Simulation summary

Q: What does r2SCAN give for FePd6Zn5 (C2/m)?
A: The ρλ along the worst axis is 35.0 ×10⁻¹⁶ Ω m².

Task: estimate the r2SCAN result for Al3TiC3 (#194).
Answer: ρλ along the worst axis 542 ×10⁻¹⁶ Ω m²

Q: What does r2SCAN give for In3ZnLa8 (#36)?
A: The ρλ along the worst axis is 55.3 ×10⁻¹⁶ Ω m².

Task: estimate the r2SCAN result for Ga4Pt3TiLa2 (#115).
Answer: ρλ along the worst axis 21.1 ×10⁻¹⁶ Ω m²

Task: estimate the r2SCAN result for Au4Zr3 (#139).
Answer: ρλ along the worst axis 84.6 ×10⁻¹⁶ Ω m²

Q: What does r2SCAN give for Fe8TiSc3 (#160)?
A: The ρλ along the worst axis is 25.8 ×10⁻¹⁶ Ω m² and the transport spin polarisation is 65 %.

Q: What does r2SCAN give for Au2Pd6Mg (#136)?
A: The ρλ along the worst axis is 12.8 ×10⁻¹⁶ Ω m².

Q: What does r2SCAN give for AgYP2 (#129)?
A: The ρλ along the worst axis is 401 ×10⁻¹⁶ Ω m².

Q: What does r2SCAN give for Zr3Y2Ge4 (#14)?
A: The ρλ along the worst axis is 36.8 ×10⁻¹⁶ Ω m².

Q: What does r2SCAN give for Mn4Ti3P4 (#71)?
A: The ρλ along the worst axis is 25.2 ×10⁻¹⁶ Ω m².

Q: What does r2SCAN give for AcZn3Rb2F12 (#166)?
A: The ρλ along the worst axis is 895 ×10⁻¹⁶ Ω m² and the transport spin polarisation is -100 %.

Task: estimate the r2SCAN result for AgCuMg2 (#123).
Answer: ρλ along the worst axis 9.61 ×10⁻¹⁶ Ω m²

Q: What does r2SCAN give for PdMgSc (#63)?
A: The ρλ along the worst axis is 14.5 ×10⁻¹⁶ Ω m².

Task: estimate the r2SCAN result for Ga2CuCo (#123).
Answer: ρλ along the worst axis 33.1 ×10⁻¹⁶ Ω m²

Q: What does r2SCAN give for Al2Au3Ag3 (#189)?
A: The ρλ along the worst axis is 18.3 ×10⁻¹⁶ Ω m².

Q: What does r2SCAN give for Sn2Zr2Sc (#127)?
A: The ρλ along the worst axis is 50.7 ×10⁻¹⁶ Ω m².